Computed values

BaSrZnN<sub>2</sub> (P4/mmm) (carriers: both) was studied in HSE06 hybrid DFT (remark: or more), where its largest principal hole effective mass (HSE06) equals 50 m_0.
Within HSE06 hybrid DFT, Sr2ZnN2 (I4/mmm) (remark: or more) is found to have a largest principal hole effective mass (HSE06) of 50 m_0.